Simulation summary

aminated m-HfO2(001) (3.8 μ-NH2 and 3.8 μ-OH per nm²), reaction MoCl5 → MoCl4* + Cl*, A = 1.06 nm², P = 10 Pa / transition-state theory on HSE06-D3(BJ)//r2SCAN+rVV10 (remark: r2SCAN+rVV10 missed its lab check on sticking probabilities; a higher saddle may lie on the way; an unconfirmed saddle; the adsorbed molecule has a nearly broken bond; the saddle may be that of another motion; the slab has a lower form; with estimated vibrations) / log10 of the rate constant from the adsorbed state in s⁻¹ at 250 °C: 12.9
hydroxylated rutile SnO2(110), with 4.7 terminal OH and 4.7 bridging OH per nm², reaction O-H* + MoO2Cl2 → O-MoOCl2(OH)*, 1.29 nm² cell, gas at 10 Pa / transition-state theory on HSE06-D3(BJ)//r2SCAN+rVV10 (remark: r2SCAN+rVV10 missed its lab check on sticking probabilities; a lower path may exist; other bonds change too; sensitive to the slab's thickness; with estimated vibrations) / log10 of the rate constant from the adsorbed state in s⁻¹ at 250 °C: 8.2
amorphous Al2O3 with 7.2 OH per nm², reaction [C6H5O3P]H* + MoCl5 → [C6H5O3P]MoCl4* + HCl at a full inhibitor layer of phenylphosphonic acid (bound by PhPO3H2 + OH* → PC6H6O3* + H2O; 3.6 per nm²), less one molecule per cell,, 1.11 nm² cell, gas at 10 Pa / transition-state theory on optB88-vdW//r2SCAN+rVV10 (remark: not checked against measurements; an unconfirmed saddle; one patch of a glass that a learned potential made; the reference layer relaxed to a lower form; the slab has a lower form; with estimated vibrations) / log10 of the rate constant from the adsorbed state in s⁻¹ at 400 °C: -1.3
dried amorphous SiO2, with strained, exposed Si and 1.4 free OH per nm², reaction Ru(tmm)(CO)3 → Ru(tmm)(CO)2* + CO (Ru(tmm)(CO)3 = tricarbonyl(trimethylenemethane)ruthenium) at a full inhibitor layer of (dimethylamino)trimethylsilane (bound by SiMe3(NMe2) → SiC3H9* + C2H6N*; 0.7 per nm²), 1.45 nm² cell, gas at 10 Pa / transition-state theory on HSE06-D3(BJ)//r2SCAN+rVV10 (remark: not checked against measurements; one patch of a glass that a learned potential made; the slab has a lower form; with estimated vibrations) / log10 of the rate constant from the adsorbed state in s⁻¹ at 250 °C: -2.8